Computed values

| compound | space group | method | pressure dependence of the mean index of refraction d⟨n⟩/dP [10⁻³ per GPa] | stress-optical constant C_max [per TPa] | maximum acousto-optic figure of merit M2 for longitudinal waves [10⁻¹⁵ s³/kg] |
|---|---|---|---|---|---|
| LiCuI2 | I-42d | DFT-r2SCAN | 22.94 | 42 | 25.78 |